## LiTl(100) [Pm-3m] grown on ZrO2(11-1) [P2_1/c]
r2SCAN+rVV10 results
remark: this method failed a lab check: work of separation
work of interfacial separation: 1.11 J/m^2

## GaTe on PtTe2
r2SCAN+rVV10 with HSE06 band edges results
remark: this method failed a lab check: barrier for holes
valence band offset Ev(PtTe2) − Ev(GaTe): 1.15 eV

## SrGeSe2 (Pnma)
r2SCAN+rVV10 results
elastic shear modulus: 14 GPa
Young's modulus: 36 GPa

## Ti2O3(0001) [R-3c] grown on CdSe(111)A [F-43m]
r2SCAN+rVV10 results
shortest interatomic distance across the interface: 2.57 Å
interface dipole potential: -0.191 eV

## vertical HfNI/PbBi2Te4 heterostructure of monolayers
HSE06 with r2SCAN's spin-orbit shift results
computed energy gap of HfNI: 1.37 eV

## Al(111) [Fm-3m] grown on MgTe2(100) [Pa-3], fit 2
r2SCAN+rVV10 results
shortest interatomic distance across the interface: 2.69 Å
interface dipole potential: -1.13 eV

## PtSn(10-11) [P6_3/mmc] grown on GaN(100) [F-43m]
r2SCAN+rVV10 results
shortest interatomic distance across the interface: 2.06 Å

## Ta2N(10-10) [P-31m] grown on CdP2(010) [Pna2_1]
r2SCAN+rVV10 results
remark: this method failed a lab check: work of separation
work of interfacial separation: 2.81 J/m^2

## InAs(110) [F-43m]/ZnSnSb2(110) [I-42d] heterojunction
r2SCAN+rVV10 with HSE06 band edges results
valence band offset Ev(InAs) − Ev(ZnSnSb2): -0.586 eV
conduction band offset Ec(InAs) − Ec(ZnSnSb2): -0.657 eV

## Cmc21 MoP2(111) on P212121 BaSiO3(001)
r2SCAN+rVV10 results
shortest interatomic distance across the interface: 2.22 Å
interface dipole potential: 2.18 eV

## hexagonal CuNbTe2 (P6_3mc)
r²SCAN results
bulk modulus B0: 84 GPa

## a-SiO2 with an Au3Ta metal gate
r2SCAN with HSE06 band edges results
remark: a learned potential made the glass; doubtful
p-type Schottky barrier height: 4.65 eV

## Ta(100) [Im-3m] grown on TiC(100) [Fm-3m]
r2SCAN+rVV10 results
work of interfacial separation: 3.57 J/m^2
shortest interatomic distance across the interface: 2.20 Å
work function of Ta minus that of TiC: -0.816 eV

## LaSeF(10-10) [P6_3/mmc] grown on HfO2(111) [P2_1/c]
r2SCAN+rVV10 results
work of interfacial separation: 0.875 J/m^2
shortest interatomic distance across the interface: 2.02 Å
interface dipole potential: -0.256 eV

## Cu(001) on In2O3(01−12) (corundum structure)
r2SCAN+rVV10 with HSE06 band edges results
n-type Schottky barrier height: 0.00270 eV

## Cr5B3(101) [I4/mcm] grown on WC(10-10) [P-6m2]
r2SCAN+rVV10 results
work of interfacial separation: 5.77 J/m^2
shortest interatomic distance across the interface: 1.55 Å
work function of Cr5B3 minus that of WC: -0.662 eV